Calculated properties

| Formula | Symmetry | measured | Functional | Result |
|---|---|---|---|---|
| Y2GeCl8 | C2/m | - | r²SCAN+rVV10 shifted to the HSE06 gap | n∞ 1.99; electronic contribution to the dielectric constant 3.95; optical constant n at 589 nm 2.04; long-wavelength Δn 0.124; optical birefringence at 589 nm 0.142; Abbe coefficient 24 |
| CsTl2SrCl5 | Immm, no. 71 | - | r²SCAN+rVV10 shifted to the HSE06 gap | n∞ 1.77; electronic contribution to the dielectric constant 3.12; optical constant n at 589 nm 1.81; long-wavelength Δn 0.057; optical birefringence at 589 nm 0.063; Abbe coefficient 28 |
| Fe2ZrF8 | C2/m | - | r²SCAN+U shifted to the HSE06 gap | n∞ 1.55; electronic contribution to the dielectric constant 2.39; optical constant n at 589 nm 1.56; long-wavelength Δn 0.035; optical birefringence at 589 nm 0.041; Abbe coefficient 50 |
| BaCl2·2H2O | P21/c | refractive index = 1.646 (monoclinic, single value) | r²SCAN shifted to the HSE06 gap | n∞ 1.67; electronic contribution to the dielectric constant 2.77; optical constant n at 589 nm 1.68; long-wavelength Δn 0.026; optical birefringence at 589 nm 0.028; Abbe coefficient 52 |
| Cs6OCl4 | R-3c | - | r²SCAN+rVV10 shifted to the HSE06 gap | n∞ 1.67; electronic contribution to the dielectric constant 2.77; optical constant n at 589 nm 1.69; long-wavelength Δn 0.004; optical birefringence at 589 nm 0.005; Abbe coefficient 30 |
| Rb2(SH)Br | P2_1/m, no. 11 | - | r²SCAN+rVV10 shifted to the HSE06 gap | n∞ 1.64; electronic contribution to the dielectric constant 2.69; optical constant n at 589 nm 1.67; long-wavelength Δn 0.004; optical birefringence at 589 nm 0.007; Abbe coefficient 33 |
| TlIn2WF8 | C2/m, no. 12 | - | r²SCAN+U shifted to the HSE06 gap | n∞ 2.55; electronic contribution to the dielectric constant 6.48; long-wavelength Δn 1.793; optical birefringence at 589 nm 1.225; direct absorption onset at α = 1 μm⁻¹ 1.01 eV; theoretical absorption onset relative to the band gap 0.12 eV |
| Cs3TmY2Te6 | C2/m | - | r²SCAN+rVV10 shifted to the HSE06 gap | n∞ 2.45; electronic contribution to the dielectric constant 6.02; optical constant n at 589 nm 2.72; long-wavelength Δn 0.097; optical birefringence at 589 nm 0.179; direct absorption onset at α = 1 μm⁻¹ 2.87 eV |
| KBaCrCl6 | P-31c, no. 163 | - | r²SCAN+U+rVV10 shifted to the HSE06 gap | n∞ 1.73; electronic contribution to the dielectric constant 2.98; optical constant n at 589 nm 1.76; long-wavelength Δn 0.026; optical birefringence at 589 nm 0.027; Abbe coefficient 28 |
| NaTlP2O7 | P-1, no. 2 | - | r²SCAN shifted to the HSE06 gap | n∞ 1.73; electronic contribution to the dielectric constant 3.00; optical constant n at 589 nm 1.76; long-wavelength Δn 0.055; optical birefringence at 589 nm 0.064; Abbe coefficient 33 |
| Rb2Sn(PO4)2 | P-3, no. 147 | - | r²SCAN shifted to the HSE06 gap | n∞ 1.58; electronic contribution to the dielectric constant 2.49; optical constant n at 589 nm 1.59; long-wavelength Δn 0.009; optical birefringence at 589 nm 0.010; Abbe coefficient 67 |
| Li4BeF6 | Cc | - | r²SCAN shifted to the HSE06 gap | n∞ 1.34; electronic contribution to the dielectric constant 1.79; optical constant n at 589 nm 1.34; long-wavelength Δn 0.002; optical birefringence at 589 nm 0.002; Abbe coefficient 130 |